1. rhombohedral CsRb(BH4)2 [R-3m]: r2SCAN formation energy -0.46 eV per atom
2. orthorhombic TiMnGe [Pnma]: r2SCAN magnetic moment 0.00 μB per atom
3. Sr2PbMoO6 [R3]: r2SCAN magnetic moment 0.00 μB per atom
4. VSi2 [I4/mmm]: r²SCAN, harmonic lowest optical phonon at Γ (negative if imaginary) by r2SCAN 305 cm⁻¹, highest phonon at Γ without the LO shift by r2SCAN 411 cm⁻¹, lowest phonon among the waves that double the cell (negative if imaginary) by r2SCAN 199 cm⁻¹, most imaginary phonon (negative, or 0 if there is none) by r2SCAN 0 cm⁻¹, top of the phonon spectrum by r2SCAN 415 cm⁻¹, mean phonon frequency by r2SCAN 299 cm⁻¹
5. tetragonal KHg2Tl2 [I4/mmm]: r2SCAN formation energy -0.15 eV per atom
6. trigonal thulium oxysulfide [P-3m1]: r2SCAN density 8.59 g/cm³, energy above competing phases -103 meV/atom; vs experimental value: density = 8.59 g/cm³ (X-ray)
7. monoclinic TlSbSe2 [C2/c]: r2SCAN formation energy -0.38 eV per atom
8. hexagonal YNi3Be2 [P6/mmm]: r2SCAN phonon-limited resistivity at 300 K along the best direction 6.65 μΩ cm, ratio of the highest to the lowest resistivity by direction 2.88, phonon-limited resistivity at 77 K by Ziman's formula in r2SCAN 1.39 μΩ cm, rise of the phonon-limited resistivity with temperature at 300 K in r2SCAN 0.41 % per K, Drude lifetime of the electrons at 300 K in r2SCAN 17.2 fs, plasma energy in r2SCAN 4.92 eV